DFT results

We ran r2SCAN+U on trigonal KCo(SeO4)2 (P-3, no. 147) and found that its net magnetic moment is 0.00 μB per atom.

We ran r2SCAN+U+rVV10 on Co2MnO6 (C2/m) and found that its hole mass within layers is 2.5 m_e, its hole density of states mass is 4.1 m_e, its effective density of valence states at 300 K is 2e+20 per cm³, its distance to the next valence band of its spin is 0.04 eV and its distance to the valence top of the other spin is 0.09 eV.

When orthorhombic Ba3Pd2Au2Ge4 (Immm, no. 71) is calculated with r²SCAN, the field gradient Vzz (Au) is 40.3 ×10²¹ V/m² and the field gradient's asymmetry (Au) is 0.19.

When trigonal NbVC (P3m1, no. 156) is calculated with r²SCAN, the colour CIELAB (a*) is -1.

When the 193Ir Mössbauer spectrum of NbFeIrPt (I-4m2) is calculated with r²SCAN, the quadrupole splitting (Ir) is 0.01 mm/s.

We ran r2SCAN+rVV10 with HSE06 band edges on S vacancy in RbPaS3 (Pm-3m) (remark: further charges may be stable) and found that its unpaired electrons (charge 0) is 2.

We ran r²SCAN on the 193Ir Mössbauer spectrum of tetragonal LaHfIr2Zn (I-4m2, no. 119) and found that its quadrupole splitting (Ir) is -3.83 mm/s, its field gradient Vzz (Ir) is -23.8 ×10²¹ V/m² and its field gradient's asymmetry (Ir) is 0.51.

When triclinic Al2CrS4 (P-1, no. 2) is calculated with r2SCAN + SOC, the orbital moments (spins along [1 −0.90 −0.16], Cr) is -0.007 μB.

We ran r²SCAN on monoclinic Sr4Rh2Ag (Cm, no. 8) and found that its states at Fermi level is 0.53 per eV per atom and its unenhanced Sommerfeld coefficient is 8.75 mJ/(mol K²).

We ran r²SCAN on IrCuAu (P4/nmm) and found that its field gradient Vzz (Ir) is -3.74 ×10²¹ V/m², its field gradient's asymmetry (Ir) is 0.00, its quadrupole coupling size (Ir) is 73.9 MHz and its highest NQR line (Ir) is 36.9 MHz.

When tetragonal BeSnN2 (I-42d, no. 122) is calculated with r²SCAN, the hole polaron mass is 1.1 m_e.

We ran r²SCAN on the 193Ir Mössbauer spectrum of NaIr3B2 (P6/mmm) and found that its quadrupole splitting (Ir) is 2.53 mm/s, its field gradient Vzz (Ir) is 16.3 ×10²¹ V/m² and its field gradient's asymmetry (Ir) is 0.25.